DFT results

## Cu5Ga2Al3O10 (space group C2/m)
r²SCAN results
mean atomic volume: 10.3 Å^3/atom

## Si3C (space group I-42d)
HSE06+D3 results
calculated minimum direct band gap: 1.27 eV
density: 2.84 g cm⁻³
E_hull (compound itself excluded from the hull): 244 meV/atom

## TiSeS (space group P-3m1)
r²SCAN+rVV10 results
calculated bandgap energy: 0.00 eV

## rubidium selenide (space group Pnma), selenium-site arsenic (As_{Se})
r²SCAN results
room-temperature linewidth of the acceptor emission band: 0.37 eV
total Huang-Rhys (HR) factor of the defect centre: 41.4

## HfZrC (space group R3m), neutral carbon vacancy (V_{C}), C-rich
r²SCAN results
formation energy E_f: 3.07 eV

## spinel CdCr2O4 (space group Fd-3m), (311) surface
r²SCAN results
γ_surf: 1.66 J/m²

## Ta5WCrC5 (space group I4mm), (001) facet, no spin
r²SCAN results
γ_surf: 1.71 J/m²

## Mg2Cd2TeS3 (space group Pmn2_1)
HSE results
calculated minimum direct band gap: 2.82 eV
calculated E_g (with SOC): 2.71 eV

## MnPt4 (space group C2/m)
r²SCAN results
density: 18.42 g cm⁻³
E_hull (compound itself excluded from the hull): 20 meV/atom
energy of cohesion: 5.59 eV per atom
DOS(E_F): 0.88 per eV per atom

## LiBa2Sr2BiTe3 (space group P63/mmc), (21-30) surface
r²SCAN+rVV10 results
γ_surf: 0.67 J/m²

## cesium chromate (space group Cmc2_1), (111) facet, no spin
r²SCAN results
remark: perhaps lowered by a distortion
γ_surf: 0.28 J/m²

## LiPtAsS2 (space group P2_1), (001) facet, against: InP
band alignment in G0W0 (on r²SCAN's bands) results
remark: about 0.8 eV more on a face of like energy
conduction-band discontinuity ΔE_C with respect to InP (one-shot GW, lowest-energy surface): 0.42 eV